Calculated properties

pristine Ti(0001), surface Ti atom (bonded to H and 9 Ti, and to Si of the adsorbate; 0.1 Å above the adsorbate-free surface's top heavy atom) beside the adsorbed product of the step SiH4 → SiH3* + H*, coverage = 0.84/nm2 by RPBE ΔSCF on r2SCAN+rVV10 geometries (remark: its lab check passed, but had no case like this; the product may have lower forms) → Ti 2p3/2 core-level binding energy relative to EF (calibrated against one experimental peak) 453.62 eV, titanium 2p3/2 core-electron binding energy shift (ΔCEBE) from the same level in the substrate -0.12 eV
clean C54 TiSi2(001) surface, surface Ti atom (bonded to H and 8 Si, and to C and Al of the adsorbate; level with the adsorbate-free surface's top heavy atom) beside reacted AlHMe2 (split into C2H6Al (on Si and Ti) and H (on Si and Ti)), coverage = 0.64/nm2 by RPBE ΔSCF on r2SCAN+rVV10 geometries (remark: its lab check passed, but had no case like this; the thin slab distorts; the surface is metastable, as it has a lower form; its calibration, in a metal, may not carry over; other products may be lower) → Ti 2p3/2 core-level binding energy relative to EF (calibrated against one experimental peak) 453.95 eV
orthorhombic Hf0.5Zr0.5O2 between TiN(111) electrodes with 5.6 more O per nm², Ti atom (bonded to 3 N at 1.99 to 2.08 Å, 2 O at 2.17 to 2.27 Å and 1 Cl at 2.45 Å; bonded to the added Cl; in the electrode's outer plane that the polarization points towards) at interstitial Cl (1.5 Å into the orthorhombic Hf0.5Zr0.5O2 from the electrode's outer plane that the polarization points towards) in a stack by PBEsol ΔSCF on r2SCAN geometries (remark: atoms' shifts narrowly missed their lab check; one small model of the interface; the oxide has a head-to-head domain wall; includes a wider rearrangement of the stack; atoms move off their sites) → Ti 2p3/2 BE (vs. EF, calibrated to one measured line) 455.12 eV, ΔBE of Ti 2p (reference: mean line inside the electrode, defect absent) -0.48 eV, Ti 2p initial-state shift with respect to the average binding energy in the electrode interior of the defect-free stack -0.34 eV, Ti 2p CLS, final-state part (ref. electrode interior mean, no defect) -0.14 eV
amorphous layers of HfO2 and SiO2 between TiN(001) contacts with 1.7 × 10¹⁴ cm⁻² of additional oxygen, Ti atom (bonded to 1 O at 2.02 Å and 4 N at 2.04 to 2.17 Å; 2.2 Å from the defect's centre; in the electrode's outer plane against the amorphous HfO2) at an N vacancy (in the electrode's outer plane against the amorphous HfO2) in a stack by r2SCAN ΔSCF (remark: atoms' shifts narrowly missed their lab check; one small model of the interface; the stack has a lower, rebuilt form) → Ti 2p3/2 BE (vs. EF, calibrated to one measured line) 455.13 eV, ΔBE of Ti 2p (reference: mean line inside the electrode, defect absent) 0.00 eV
bare TiN(100) surface, surface Ti atom (bonded to 5 N, and to Si of the adsorbate; 0.1 Å below the adsorbate-free surface's top heavy atom) beside intact adsorbed SiI4, coverage = 0.86/nm2 by RPBE ΔSCF on r2SCAN+rVV10 geometries (remark: its lab check passed, but had no case like this; partly dissociated, with a bond stretched by over 18%; its calibration, in a metal, may not carry over; at best metastable, as a reacted form is lower) → Ti 2p3/2 core-level binding energy relative to EF (calibrated against one experimental peak) 454.63 eV
pristine Ta(110), Ti atom (in C6H18N3Ti; bonded to 3 N, and to Ta of the surface) of the adsorbed product of the step Ti(NMe2)4 → Ti(NMe2)3* + NMe2*, coverage = 0.81/nm2 by RPBE ΔSCF on r2SCAN+rVV10 geometries (remark: its lab check passed, but had no case like this; its calibration, in a metal, may not carry over; the product may have lower forms; less sure for a transition metal in a compound) → Ti 2p3/2 core-level binding energy relative to EF (calibrated against one experimental peak) 454.36 eV
hydroxylated anatase TiO2(001), with 4.7 terminal OH per nm², surface Ti atom (bonded to 5 O, and to F of the adsorbate; 1.6 Å below the adsorbate-free surface's top heavy atom) beside intact adsorbed XeF2, coverage 0.78 per nm² by PBEsol ΔSCF on r2SCAN+rVV10 geometries (remark: its lab check passed, but had no case like this; the real surface's full reconstruction is left out; its calibration, in a metal, may not carry over; at best metastable, as a reacted form is lower; less sure for a transition metal in a compound) → Ti 2p3/2 binding energy (referenced to the vacuum level of the adsorbate-free surface, calibrated to one measured line) 462.99 eV
Ir(111), with a quarter layer of O in fcc hollows (2×2), Ti atom (bonded to 4 F, and to O of the surface) of intact adsorbed TiF4, coverage 0.98 per nm² by RPBE ΔSCF on r2SCAN+rVV10 geometries (remark: its lab check passed, but had no case like this; partly dissociated, with a bond stretched by over 18%; its calibration, in a metal, may not carry over; a bond of the surface opens; less sure for a transition metal in a compound) → Ti 2p3/2 core-level binding energy relative to EF (calibrated against one experimental peak) 456.12 eV